DFT results

Crystal	Space group	System	Method	Remark	Result
CoNi7Si8	#2	interstitial beryllium atom (Be_i)	r²SCAN	sensitive to the k-mesh	binding energy for single-Be insertion -0.75 eV
OP2Zr6	#12	interstitial beryllium atom (Be_i)	r²SCAN	-	binding energy for single-Be insertion -1.05 eV; relaxation volume of one Be interstitial 12.8 Å3; M_tot(host cell + one Be atom) − M_tot(host cell) 0.00 μ_B
A15 Nb3Si	-	interstitial beryllium atom (Be_i)	r²SCAN	with the framework broken	binding energy for single-Be insertion -1.92 eV
Sr7Nb6O21	R-3	interstitial Be	r²SCAN	-	binding energy for single-Be insertion -0.01 eV; relaxation volume of one Be interstitial 6.2 Å3; M_tot(host cell + one Be atom) − M_tot(host cell) 0.00 μ_B
Ag3Pt7	#38	interstitial beryllium atom (Be_i)	r²SCAN	-	binding energy for single-Be insertion 0.58 eV; relaxation volume of one Be interstitial 11.4 Å3; M_tot(host cell + one Be atom) − M_tot(host cell) 0.00 μ_B
Y2PtGe	P21/m	interstitial Be	r²SCAN	-	binding energy for single-Be insertion -1.22 eV; relaxation volume of one Be interstitial 7.0 Å3; M_tot(host cell + one Be atom) − M_tot(host cell) 0.00 μ_B
N16Zr15	#2	interstitial beryllium atom (Be_i)	r²SCAN	-	binding energy for single-Be insertion -0.06 eV; relaxation volume of one Be interstitial -1.1 Å3; M_tot(host cell + one Be atom) − M_tot(host cell) 0.00 μ_B
CoSi4	#139	interstitial beryllium atom (Be_i)	r²SCAN	-	binding energy for single-Be insertion -0.79 eV; relaxation volume of one Be interstitial 5.8 Å3; M_tot(host cell + one Be atom) − M_tot(host cell) 0.00 μ_B